Computed values

crystal  symmetry  method  VB spin splitting [meV]  conduction-electron spin splitting [meV]  spin-splitting strength α in the conduction band [eV Å]
SnTaV₃O₁₂  R3c  r²SCAN+SOC  0.00  7  0.06